Simulation summary

We ran DFT-LDA on CoNiInSb (Pmma) (-1.5% biaxial strain in the (100) plane) and found that its net spin moment is 0.00 μB/atom.